Relaxed structures from a DFT study of a neutral In atom on Si's site in clean Si(001)-2×1, with its top layer of As

They can include metastable forms and reference structures, such as a clean host or a free molecule. Learned potentials proposed many of the starting structures, and made any amorphous part.

A slab (As16H32InSi207, net moment 1 μB), relaxed in r2SCAN+rVV10 with the first 64 atoms held:
256
Lattice="15.3748 0 0 0 15.3748 0 0 0 32.5" pbc="T T F"
H 1.133 1.922 6
H 2.711 1.922 6
H 4.977 1.922 6
H 6.554 1.922 6
H 8.82 1.922 6
H 10.398 1.922 6
H 12.664 1.922 6
H 14.242 1.922 6
H 1.133 5.766 6
H 2.711 5.766 6
H 4.977 5.766 6
H 6.554 5.766 6
H 8.82 5.766 6
H 10.398 5.766 6
H 12.664 5.766 6
H 14.242 5.766 6
H 1.133 9.609 6
H 2.711 9.609 6
H 4.977 9.609 6
H 6.554 9.609 6
H 8.82 9.609 6
H 10.398 9.609 6
H 12.664 9.609 6
H 14.242 9.609 6
H 1.133 13.453 6
H 2.711 13.453 6
H 4.977 13.453 6
H 6.554 13.453 6
H 8.82 13.453 6
H 10.398 13.453 6
H 12.664 13.453 6
H 14.242 13.453 6
Si 0 1.922 6.968
Si 3.844 1.922 6.968
Si 7.687 1.922 6.968
Si 11.531 1.922 6.968
Si 0 5.766 6.968
Si 3.844 5.766 6.968
Si 7.687 5.766 6.968
Si 11.531 5.766 6.968
Si 0 9.609 6.968
Si 3.844 9.609 6.968
Si 7.687 9.609 6.968
Si 11.531 9.609 6.968
Si 0 13.453 6.968
Si 3.844 13.453 6.968
Si 7.687 13.453 6.968
Si 11.531 13.453 6.968
Si 0 0 8.327
Si 3.844 0 8.327
Si 7.687 0 8.327
Si 11.531 0 8.327
Si 0 3.844 8.327
Si 3.844 3.844 8.327
Si 7.687 3.844 8.327
Si 11.531 3.844 8.327
Si 0 7.687 8.327
Si 3.844 7.687 8.327
Si 7.687 7.687 8.327
Si 11.531 7.687 8.327
Si 0 11.531 8.327
Si 3.844 11.531 8.327
Si 7.687 11.531 8.327
Si 11.531 11.531 8.327
Si 1.922 0 9.681
Si 5.766 0 9.688
Si 9.609 0 9.681
Si 13.453 0.001 9.687
Si 1.922 3.843 9.681
Si 5.766 3.844 9.688
Si 9.609 3.843 9.681
Si 13.453 3.843 9.688
Si 1.922 7.688 9.681
Si 5.766 7.687 9.688
Si 9.609 7.688 9.681
Si 13.453 7.688 9.688
Si 1.922 11.531 9.681
Si 5.766 11.531 9.688
Si 9.609 11.531 9.681
Si 13.453 11.53 9.687
Si 1.922 1.921 11.036
Si 5.765 1.922 11.05
Si 9.609 1.921 11.036
Si 1.922 5.765 11.035
Si 5.766 5.766 11.05
Si 9.609 5.766 11.035
Si 13.453 5.766 11.049
Si 1.922 9.61 11.036
Si 5.766 9.609 11.05
Si 9.609 9.61 11.036
Si 1.922 13.453 11.036
Si 5.766 13.453 11.048
Si 9.609 13.453 11.036
Si 13.453 13.453 11.045
Si 13.453 1.922 11.051
Si 13.453 9.61 11.051
Si 0.009 1.921 12.403
Si 3.836 1.921 12.402
Si 7.695 1.921 12.402
Si 11.522 1.921 12.403
Si 0.008 5.766 12.401
Si 3.835 5.766 12.401
Si 7.696 5.765 12.401
Si 11.523 5.766 12.401
Si 0.009 9.61 12.403
Si 3.836 9.61 12.402
Si 7.695 9.61 12.402
Si 11.522 9.61 12.403
Si 0.006 13.453 12.398
Si 3.837 13.453 12.401
Si 7.694 13.453 12.401
Si 11.525 13.453 12.398
Si 3.832 -0.001 13.762
Si 7.699 -0.001 13.762
Si 0.013 3.844 13.76
Si 3.83 3.844 13.76
Si 7.701 3.843 13.76
Si 11.518 3.844 13.76
Si 0.013 7.687 13.76
Si 3.83 7.688 13.76
Si 7.701 7.687 13.76
Si 11.519 7.687 13.76
Si 0.011 11.534 13.759
Si 3.832 11.532 13.762
Si 7.699 11.532 13.762
Si 11.52 11.534 13.759
Si 0.011 15.372 13.759
Si 11.521 15.371 13.759
Si 5.766 -0.001 15.097
Si 13.453 0.001 15.095
Si 1.921 3.844 15.146
Si 5.765 3.844 15.091
Si 9.61 3.843 15.146
Si 13.453 3.845 15.092
Si 1.921 7.688 15.146
Si 5.766 7.687 15.091
Si 9.61 7.687 15.146
Si 13.453 7.687 15.092
Si 1.92 11.539 15.142
Si 5.765 11.532 15.097
Si 9.61 11.537 15.143
Si 13.453 11.53 15.094
Si 1.921 15.368 15.143
Si 9.611 15.367 15.142
Si 5.766 1.925 16.444
Si 13.453 1.925 16.442
Si 5.766 5.766 16.439
Si 13.453 5.766 16.441
Si 5.766 9.606 16.443
Si 13.453 9.607 16.442
Si 13.453 13.453 16.44
Si 1.915 1.915 16.508
Si 9.617 1.914 16.507
Si 1.921 5.766 16.519
Si 9.61 5.765 16.519
Si 1.914 9.617 16.507
Si 9.616 9.616 16.508
Si 1.929 13.453 16.525
Si 5.766 13.453 16.452
Si 9.602 13.452 16.525
Si 3.873 1.914 17.826
Si 7.659 1.912 17.825
Si 11.571 1.924 17.839
Si 15.335 1.925 17.839
Si 3.886 5.766 17.836
Si 7.645 5.765 17.836
Si 11.572 5.765 17.839
Si 15.333 5.766 17.839
Si 3.872 9.619 17.825
Si 7.658 9.617 17.826
Si 11.571 9.606 17.839
Si 15.335 9.607 17.839
Si 11.569 13.453 17.835
Si 15.337 13.453 17.835
Si 3.891 13.454 17.857
Si 7.641 13.452 17.857
Si 3.91 0.011 19.214
Si 7.621 0.009 19.214
Si 11.589 0 19.192
Si 15.318 0 19.192
Si 3.889 3.834 19.187
Si 7.642 3.83 19.186
Si 11.585 3.846 19.201
Si 15.321 3.846 19.201
Si 3.889 7.701 19.186
Si 7.643 7.697 19.187
Si 11.585 7.685 19.201
Si 15.321 7.686 19.201
Si 3.91 11.522 19.214
Si 7.621 11.521 19.214
Si 11.589 11.532 19.192
Si 15.317 11.532 19.192
Si 1.92 0.008 20.437
Si 9.611 0.007 20.436
Si 1.92 11.524 20.436
Si 9.611 11.523 20.437
Si 1.922 3.859 20.453
Si 9.609 3.858 20.453
Si 1.921 7.674 20.453
Si 9.61 7.673 20.454
Si 5.766 3.772 20.599
Si 5.765 7.761 20.598
Si 5.766 0.013 20.711
Si 13.453 3.84 20.669
Si 13.453 7.692 20.669
Si 5.765 11.518 20.711
Si 13.453 11.54 20.664
Si 13.453 15.367 20.664
Si 1.915 1.931 21.744
Si 9.616 1.93 21.743
Si 1.915 9.602 21.743
Si 9.616 9.601 21.744
Si 1.922 13.453 21.729
Si 9.609 13.453 21.729
Si 1.893 5.767 21.79
Si 9.639 5.765 21.79
Si 5.766 1.946 22.141
Si 13.453 1.907 22.065
Si 13.453 5.766 22.066
Si 5.765 9.585 22.142
Si 13.453 9.625 22.065
Si 5.766 13.453 22.111
Si 13.453 13.453 22.083
In 5.766 5.764 22.319
Si 0.147 1.915 23.247
Si 11.385 1.914 23.246
Si 0.147 9.617 23.246
Si 11.384 9.616 23.247
Si 0.171 13.453 23.249
Si 11.36 13.453 23.249
Si 3.64 1.959 23.295
Si 7.892 1.957 23.295
Si 0.112 5.767 23.261
Si 11.42 5.765 23.261
Si 3.638 9.575 23.296
Si 7.892 9.574 23.296
Si 3.663 13.454 23.261
Si 7.869 13.453 23.261
Si 3.495 5.769 23.453
Si 8.036 5.766 23.453
As 3.182 0.001 24.685
As 8.35 0 24.685
As 0.494 3.826 24.696
As 11.038 3.826 24.694
As 0.492 7.706 24.695
As 11.038 7.706 24.696
As 0.63 11.534 24.676
As 3.181 11.532 24.685
As 8.349 11.531 24.686
As 10.9 11.533 24.675
As 0.632 15.373 24.675
As 10.901 15.373 24.676
As 3.031 3.813 24.79
As 8.501 3.811 24.791
As 3.03 7.721 24.792
As 8.501 7.72 24.791

A slab (As16H32InSi207, net moment 1 μB), relaxed in r2SCAN+rVV10 with the first 64 atoms held:
256
Lattice="15.3748 0 0 0 15.3748 0 0 0 32.5" pbc="T T F"
H 1.133 1.922 6
H 2.711 1.922 6
H 4.977 1.922 6
H 6.554 1.922 6
H 8.82 1.922 6
H 10.398 1.922 6
H 12.664 1.922 6
H 14.242 1.922 6
H 1.133 5.766 6
H 2.711 5.766 6
H 4.977 5.766 6
H 6.554 5.766 6
H 8.82 5.766 6
H 10.398 5.766 6
H 12.664 5.766 6
H 14.242 5.766 6
H 1.133 9.609 6
H 2.711 9.609 6
H 4.977 9.609 6
H 6.554 9.609 6
H 8.82 9.609 6
H 10.398 9.609 6
H 12.664 9.609 6
H 14.242 9.609 6
H 1.133 13.453 6
H 2.711 13.453 6
H 4.977 13.453 6
H 6.554 13.453 6
H 8.82 13.453 6
H 10.398 13.453 6
H 12.664 13.453 6
H 14.242 13.453 6
Si 0 1.922 6.968
Si 3.844 1.922 6.968
Si 7.687 1.922 6.968
Si 11.531 1.922 6.968
Si 0 5.766 6.968
Si 3.844 5.766 6.968
Si 7.687 5.766 6.968
Si 11.531 5.766 6.968
Si 0 9.609 6.968
Si 3.844 9.609 6.968
Si 7.687 9.609 6.968
Si 11.531 9.609 6.968
Si 0 13.453 6.968
Si 3.844 13.453 6.968
Si 7.687 13.453 6.968
Si 11.531 13.453 6.968
Si 0 0 8.327
Si 3.844 0 8.327
Si 7.687 0 8.327
Si 11.531 0 8.327
Si 0 3.844 8.327
Si 3.844 3.844 8.327
Si 7.687 3.844 8.327
Si 11.531 3.844 8.327
Si 0 7.687 8.327
Si 3.844 7.687 8.327
Si 7.687 7.687 8.327
Si 11.531 7.687 8.327
Si 0 11.531 8.327
Si 3.844 11.531 8.327
Si 7.687 11.531 8.327
Si 11.531 11.531 8.327
Si 1.921 0.003 9.678
Si 5.766 0.001 9.689
Si 9.609 0.001 9.68
Si 13.453 0.001 9.689
Si 1.922 3.844 9.68
Si 5.766 3.844 9.689
Si 9.609 3.844 9.68
Si 13.453 3.844 9.689
Si 1.922 7.687 9.68
Si 5.766 7.687 9.689
Si 9.609 7.687 9.68
Si 13.453 7.687 9.689
Si 1.921 11.528 9.678
Si 5.766 11.531 9.689
Si 9.609 11.53 9.68
Si 13.453 11.53 9.689
Si 1.921 1.924 11.036
Si 9.61 1.923 11.036
Si 1.921 5.766 11.035
Si 9.61 5.766 11.036
Si 1.922 9.607 11.036
Si 9.61 9.609 11.036
Si 1.92 13.453 11.025
Si 5.766 13.453 11.05
Si 9.61 13.453 11.032
Si 13.453 13.453 11.049
Si 5.766 1.922 11.052
Si 13.453 1.923 11.052
Si 5.766 5.766 11.052
Si 13.453 5.766 11.052
Si 5.766 9.609 11.052
Si 13.453 9.609 11.052
Si 0.009 1.924 12.404
Si 3.834 1.923 12.403
Si 7.697 1.923 12.403
Si 11.522 1.923 12.403
Si 0.01 5.766 12.403
Si 3.833 5.766 12.401
Si 7.698 5.766 12.403
Si 11.522 5.766 12.404
Si 0.009 9.607 12.404
Si 3.834 9.608 12.402
Si 7.698 9.609 12.403
Si 11.522 9.608 12.403
Si 0.013 13.453 12.395
Si 3.829 13.453 12.392
Si 7.699 13.453 12.399
Si 11.521 13.453 12.4
Si 7.704 -0.001 13.759
Si 11.517 -0.001 13.76
Si 0.013 3.846 13.765
Si 3.829 3.846 13.763
Si 7.703 3.844 13.764
Si 11.517 3.844 13.764
Si 0.013 7.685 13.765
Si 3.829 7.686 13.763
Si 7.703 7.687 13.764
Si 11.517 7.687 13.764
Si 0.018 11.534 13.756
Si 3.824 11.535 13.753
Si 7.704 11.532 13.759
Si 11.517 11.532 13.76
Si 0.018 15.372 13.755
Si 3.824 15.37 13.753
Si 1.922 0 15.15
Si 5.766 3.845 15.091
Si 13.452 3.846 15.096
Si 5.766 7.686 15.091
Si 13.452 7.685 15.096
Si 1.922 11.531 15.15
Si 5.76 11.54 15.077
Si 13.457 11.537 15.082
Si 5.76 15.365 15.076
Si 13.458 15.368 15.082
Si 9.611 0 15.151
Si 1.922 3.845 15.153
Si 9.61 3.844 15.155
Si 1.922 7.686 15.153
Si 9.61 7.687 15.155
Si 9.611 11.531 15.151
Si 5.754 1.909 16.417
Si 13.462 1.913 16.426
Si 5.772 5.766 16.444
Si 5.755 9.622 16.418
Si 13.462 9.617 16.427
Si 5.768 13.453 16.436
Si 13.455 13.453 16.437
Si 1.921 1.922 16.524
Si 9.611 1.921 16.526
Si 1.921 5.766 16.528
Si 9.61 5.766 16.529
Si 13.445 5.766 16.452
Si 1.921 9.609 16.524
Si 9.611 9.61 16.526
Si 1.923 13.453 16.521
Si 9.612 13.453 16.524
Si 3.891 1.919 17.834
Si 7.624 1.907 17.816
Si 11.592 1.913 17.829
Si 15.329 1.922 17.841
Si 3.892 5.766 17.841
Si 15.328 5.766 17.847
Si 3.891 9.613 17.835
Si 7.625 9.624 17.817
Si 11.591 9.617 17.83
Si 15.329 9.609 17.841
Si 3.891 13.454 17.836
Si 7.646 13.453 17.84
Si 11.579 13.453 17.841
Si 15.332 13.453 17.839
Si 7.65 5.765 17.85
Si 11.566 5.765 17.86
Si 3.911 -0.001 19.196
Si 7.627 0.001 19.201
Si 11.601 0 19.203
Si 15.313 0 19.199
Si 3.912 3.84 19.196
Si 7.604 3.817 19.176
Si 11.604 3.825 19.199
Si 15.304 3.843 19.206
Si 3.911 7.692 19.196
Si 7.605 7.713 19.178
Si 11.604 7.705 19.201
Si 15.304 7.689 19.206
Si 3.911 11.533 19.196
Si 7.627 11.53 19.201
Si 11.601 11.531 19.203
Si 15.313 11.532 19.199
Si 1.926 -0.001 20.424
Si 9.59 3.677 20.354
Si 1.924 3.839 20.419
Si 1.924 7.693 20.419
Si 9.59 7.855 20.358
Si 1.926 11.533 20.424
Si 9.614 11.558 20.432
Si 9.614 15.348 20.432
Si 13.459 -0.001 20.689
Si 5.769 3.839 20.687
Si 13.452 3.849 20.706
Si 5.768 7.694 20.687
Si 13.453 7.683 20.707
Si 5.768 11.536 20.684
Si 13.459 11.533 20.689
Si 5.768 15.371 20.683
Si 1.928 1.921 21.728
Si 9.623 1.869 21.747
Si 1.939 5.766 21.711
In 9.698 5.763 21.721
Si 1.928 9.611 21.728
Si 1.926 13.453 21.729
Si 9.614 13.453 21.738
Si 9.622 9.663 21.751
Si 5.766 1.916 22.095
Si 13.464 1.919 22.102
Si 5.744 5.767 22.096
Si 13.501 5.766 22.135
Si 5.766 9.616 22.095
Si 13.464 9.614 22.103
Si 5.769 13.454 22.098
Si 13.459 13.454 22.1
Si 0.223 5.766 23.248
Si 3.661 5.766 23.246
Si 0.188 1.922 23.259
Si 3.673 1.919 23.255
Si 7.859 1.907 23.261
Si 11.378 1.926 23.277
Si 0.188 9.61 23.259
Si 3.672 9.613 23.255
Si 7.858 9.628 23.264
Si 11.377 9.608 23.279
Si 0.183 13.454 23.258
Si 3.672 13.453 23.256
Si 7.867 13.455 23.261
Si 11.362 13.454 23.261
Si 7.723 5.771 23.392
Si 11.533 5.769 23.439
As 0.653 0 24.685
As 3.206 0 24.684
As 0.667 3.847 24.68
As 3.216 3.845 24.678
As 8.332 3.828 24.687
As 0.666 7.686 24.68
As 3.215 7.688 24.678
As 8.331 7.71 24.694
As 0.653 11.532 24.685
As 3.206 11.533 24.684
As 8.336 11.541 24.699
As 10.895 11.538 24.696
As 8.337 15.37 24.697
As 10.895 15.372 24.695
As 10.941 3.813 24.763
As 10.94 7.723 24.766

A slab (As16H32InSi207, net moment 1 μB), relaxed in r2SCAN+rVV10 with the first 64 atoms held:
256
Lattice="15.3748 0 0 0 15.3748 0 0 0 32.5" pbc="T T F"
H 1.133 1.922 6
H 2.711 1.922 6
H 4.977 1.922 6
H 6.554 1.922 6
H 8.82 1.922 6
H 10.398 1.922 6
H 12.664 1.922 6
H 14.242 1.922 6
H 1.133 5.766 6
H 2.711 5.766 6
H 4.977 5.766 6
H 6.554 5.766 6
H 8.82 5.766 6
H 10.398 5.766 6
H 12.664 5.766 6
H 14.242 5.766 6
H 1.133 9.609 6
H 2.711 9.609 6
H 4.977 9.609 6
H 6.554 9.609 6
H 8.82 9.609 6
H 10.398 9.609 6
H 12.664 9.609 6
H 14.242 9.609 6
H 1.133 13.453 6
H 2.711 13.453 6
H 4.977 13.453 6
H 6.554 13.453 6
H 8.82 13.453 6
H 10.398 13.453 6
H 12.664 13.453 6
H 14.242 13.453 6
Si 0 1.922 6.968
Si 3.844 1.922 6.968
Si 7.687 1.922 6.968
Si 11.531 1.922 6.968
Si 0 5.766 6.968
Si 3.844 5.766 6.968
Si 7.687 5.766 6.968
Si 11.531 5.766 6.968
Si 0 9.609 6.968
Si 3.844 9.609 6.968
Si 7.687 9.609 6.968
Si 11.531 9.609 6.968
Si 0 13.453 6.968
Si 3.844 13.453 6.968
Si 7.687 13.453 6.968
Si 11.531 13.453 6.968
Si 0 0 8.327
Si 3.844 0 8.327
Si 7.687 0 8.327
Si 11.531 0 8.327
Si 0 3.844 8.327
Si 3.844 3.844 8.327
Si 7.687 3.844 8.327
Si 11.531 3.844 8.327
Si 0 7.687 8.327
Si 3.844 7.687 8.327
Si 7.687 7.687 8.327
Si 11.531 7.687 8.327
Si 0 11.531 8.327
Si 3.844 11.531 8.327
Si 7.687 11.531 8.327
Si 11.531 11.531 8.327
Si 1.923 0 9.68
Si 5.766 0 9.688
Si 9.609 0 9.68
Si 13.453 0 9.682
Si 1.922 3.843 9.681
Si 5.766 3.843 9.689
Si 9.609 3.843 9.681
Si 13.453 3.843 9.688
Si 1.922 7.688 9.681
Si 5.766 7.687 9.689
Si 9.609 7.687 9.681
Si 13.453 7.687 9.687
Si 1.922 11.532 9.681
Si 5.766 11.532 9.689
Si 9.609 11.532 9.681
Si 13.453 11.532 9.688
Si 1.923 1.921 11.037
Si 9.609 1.92 11.037
Si 13.454 1.916 11.044
Si 1.922 5.765 11.036
Si 9.609 5.765 11.036
Si 13.453 5.765 11.048
Si 1.922 9.61 11.036
Si 9.609 9.61 11.036
Si 13.453 9.61 11.048
Si 1.922 13.455 11.037
Si 9.608 13.454 11.037
Si 13.452 13.459 11.044
Si 5.766 1.92 11.05
Si 5.766 5.765 11.051
Si 5.766 9.61 11.051
Si 5.766 13.455 11.051
Si 0.007 1.916 12.398
Si 3.836 1.92 12.404
Si 7.695 1.919 12.403
Si 11.527 1.913 12.396
Si 0.008 5.765 12.401
Si 3.835 5.765 12.403
Si 7.696 5.764 12.402
Si 11.524 5.764 12.4
Si 0.007 9.611 12.4
Si 3.835 9.611 12.402
Si 7.696 9.61 12.403
Si 11.523 9.61 12.401
Si 0.004 13.462 12.396
Si 3.836 13.456 12.404
Si 7.695 13.455 12.404
Si 11.524 13.459 12.398
Si 11.528 3.833 13.749
Si 0.004 11.542 13.749
Si 0.015 0.001 13.768
Si 3.832 0.001 13.769
Si 7.7 -0.001 13.769
Si 11.516 -0.001 13.768
Si 0.009 3.837 13.753
Si 3.831 3.842 13.761
Si 7.702 3.841 13.761
Si 0.012 7.688 13.758
Si 3.829 7.688 13.761
Si 7.702 7.687 13.761
Si 11.519 7.687 13.758
Si 3.83 11.534 13.761
Si 7.7 11.532 13.761
Si 11.523 11.537 13.753
Si 5.766 0 15.104
Si 13.453 0 15.098
Si 1.914 3.835 15.136
Si 5.766 3.845 15.095
Si 9.623 3.826 15.129
Si 13.454 3.842 15.092
Si 1.919 7.691 15.146
Si 5.766 7.687 15.09
Si 9.612 7.684 15.146
Si 13.453 7.688 15.093
Si 1.908 11.549 15.129
Si 5.765 11.53 15.095
Si 9.617 11.539 15.136
Si 13.451 11.533 15.092
Si 1.925 0.003 15.16
Si 9.606 15.372 15.16
Si 13.455 1.924 16.444
Si 5.767 5.768 16.441
Si 13.457 5.765 16.44
Si 5.764 9.607 16.441
Si 13.45 9.61 16.44
Si 13.451 13.451 16.444
Si 1.928 1.929 16.53
Si 5.766 1.926 16.451
Si 9.607 1.922 16.528
Si 9.63 5.74 16.49
Si 1.912 5.754 16.5
Si 1.901 9.635 16.49
Si 9.619 9.621 16.501
Si 5.765 13.449 16.451
Si 9.603 13.446 16.53
Si 1.925 13.453 16.528
Si 11.574 1.923 17.843
Si 15.335 1.928 17.844
Si 7.679 5.743 17.8
Si 3.867 5.765 17.815
Si 11.577 5.764 17.839
Si 15.335 5.771 17.841
Si 3.852 9.632 17.801
Si 7.664 9.61 17.816
Si 11.571 9.604 17.841
Si 15.329 9.611 17.838
Si 11.571 13.447 17.844
Si 15.333 13.452 17.843
Si 3.893 1.936 17.859
Si 7.642 1.924 17.857
Si 7.639 13.439 17.859
Si 3.889 13.45 17.857
Si 3.798 7.71 19.111
Si 7.733 7.664 19.111
Si 3.911 0.005 19.213
Si 15.316 0.002 19.198
Si 11.596 3.846 19.202
Si 3.915 3.869 19.218
Si 7.626 3.855 19.214
Si 15.318 3.852 19.204
Si 11.608 7.682 19.207
Si 15.297 7.693 19.206
Si 3.907 11.52 19.215
Si 7.617 11.506 19.218
Si 11.589 11.523 19.203
Si 15.311 11.53 19.203
Si 7.62 15.37 19.213
Si 11.59 15.373 19.198
Si 1.922 0.005 20.438
Si 9.613 3.846 20.44
Si 1.926 3.858 20.441
Si 1.898 7.7 20.429
Si 9.632 7.676 20.43
Si 1.919 11.529 20.441
Si 9.606 11.517 20.441
Si 9.609 15.371 20.438
Si 5.766 0 20.71
Si 13.453 0 20.674
Si 13.456 3.847 20.684
Si 5.772 3.857 20.721
In 5.765 7.688 20.725
Si 13.453 7.688 20.68
Si 5.76 11.518 20.721
Si 13.45 11.529 20.684
Si 1.923 1.931 21.737
Si 9.615 1.921 21.738
Si 1.945 5.78 21.748
Si 9.586 9.596 21.749
Si 9.608 13.444 21.737
Si 1.917 13.455 21.738
Si 9.6 5.762 21.754
Si 1.932 9.614 21.754
Si 5.771 1.922 22.123
Si 13.456 1.918 22.084
Si 13.457 5.77 22.09
Si 13.449 9.606 22.09
Si 5.76 13.454 22.123
Si 13.45 13.458 22.084
Si 5.788 5.637 22.312
Si 5.744 9.738 22.313
Si 0.167 1.924 23.252
Si 3.66 1.934 23.277
Si 7.881 1.928 23.28
Si 11.372 1.914 23.253
Si 0.176 5.774 23.254
Si 3.651 5.755 23.335
Si 11.368 5.762 23.259
Si 0.163 9.614 23.259
Si 7.881 9.623 23.337
Si 11.356 9.602 23.254
Si 3.65 13.448 23.281
Si 7.872 13.44 23.277
Si 0.16 13.461 23.253
Si 11.365 13.452 23.253
Si 7.905 5.727 23.353
Si 3.627 9.649 23.353
As 0.632 0.005 24.68
As 3.18 0.005 24.688
As 0.596 3.84 24.686
As 3.133 3.826 24.73
As 8.419 3.807 24.748
As 10.957 3.828 24.692
As 0.613 7.692 24.697
As 3.163 7.694 24.748
As 8.369 7.682 24.748
As 10.918 7.684 24.697
As 0.574 11.547 24.693
As 10.937 11.535 24.686
As 3.112 11.569 24.748
As 8.4 11.551 24.733
As 8.35 15.37 24.687
As 10.899 15.37 24.68
